Computed values

uncovered (110) face of molybdenum, surface Mo atom (bonded to H and 10 Mo, and to C of the adsorbate; level with the adsorbate-free surface's top heavy atom) beside the adsorbed product of the step Et* → CH2=CH2* + H* (earlier: Et is adsorbed alone), coverage 0.89 per nm²; RPBE ΔSCF on r2SCAN+rVV10 geometries (remark: the product may have lower forms); core-level Mo 3d5/2 binding energy (from the Fermi level, calibrated to one measured line) 227.72 eV; core-level Mo 3d5/2 binding-energy shift (relative to the substrate's own line) -0.18 eV